Computed values

MgNi₂AuN (#123), Co at the Mg position, substituted fraction x = 1/6 by r²SCAN -> density of states within about 0.4 eV of the Fermi level 0.594 states/eV per atom, spin polarisation near the Fermi level -7.81 %, net spin moment of the cell 2.41 μB, largest spin moment on one atom 1.676 μB
PbAl₂S₄ (#125) by PET-MAD-S 1.6 (machine-learned potential) -> formation energy -1.1 eV per atom
Na2LaSbTe3S (Pm) by GGA-PBEsol -> formation energy -1.0 eV per atom
BaSrZnAs₂ (#36), neutral As vacancy defect (8-fold site), 30-atom simulation cell by HISS -> theoretical widest gap near the Fermi level 0.465 eV, theoretical gap between filled and empty levels 0.371 eV, net spin moment of the cell 1 μB, largest spin moment on one atom 0.142 μB
ordered Sn₀.₅Si₀.₅Ge₂C (#6) by GFN1-xTB (tight binding) -> theoretical band gap 0.0 eV
BaGa₄O₇ (#31), Al at the Ga position (site 1 of 2), substituted fraction x = 1/16 by r²SCAN+rVV10 -> substitution energy -3.0 eV
PrCoGe (#129) by BEEF-vdW (remark: doubtful) -> density of states within about 0.2 eV of the Fermi level 1.806 states/eV per atom, spin polarisation near the Fermi level 55.49 %, largest spin moment on one atom 2.062 μB
LaBi2Sb2 (Cmcm), (110) surface, 8.8 Å film by HSE06 -> theoretical band gap 0.0 eV